With r²SCAN, we obtain for orthorhombic Ag<sub>2</sub>HgGeS<sub>4</sub> (Pna2<sub>1</sub>) a formation energy of -0.30 eV per atom.